Calculations on GeBr5Cl (P1) with r²SCAN yield a field gradient Vzz at Cl of 50.25 10²¹ V/m², an asymmetry η of the gradient at Cl of 0.02, a quadrupole resonance frequency of ³⁵Cl of 49.64 MHz and a quadrupole coupling of ³⁵Cl of 99.27 MHz.

Calculations on orthorhombic CeCl2F6 (Imm2) with r2SCAN+rVV10 yield a field gradient Vzz at Cl of 80.20 10²¹ V/m², an asymmetry η of the gradient at Cl of 0.04, a quadrupole resonance frequency of ³⁵Cl of 79.24 MHz and a quadrupole coupling of ³⁵Cl of 158.44 MHz.

With r2SCAN+rVV10, we obtain for rhombohedral HCl (R3) a field gradient Vzz at Cl of 29.50 10²¹ V/m², an asymmetry η of the gradient at Cl of 0.11, a quadrupole resonance frequency of ³⁵Cl of 29.20 MHz and a quadrupole coupling of ³⁵Cl of 58.28 MHz.